DFT results

[HISS] Sc2Rh4Zn2B (I4/mmm): density of states within about 0.4 eV of the Fermi energy = 0.276 states/eV per atom
[GGA-PBEsol] hexagonal Ti5In3 (No. 193), neutral vacancy on the Ti sublattice (8-fold site), 32-atom cell: density of states within about 0.4 eV of the Fermi energy = 1.277 states/eV per atom